{"compound": "ScYN2", "space_group": "R-3m", "method": "DFT-r2SCAN", "ρ [g/cm³]": 5.150, "average distance from each atom to its closest neighbor [Å]": 2.343, "length of lattice vector a [Å]": 3.330, "unit-cell edge length c [Å]": 32.61, "average Y-site bond length (6 nearest neighbors) [Å]": 2.400}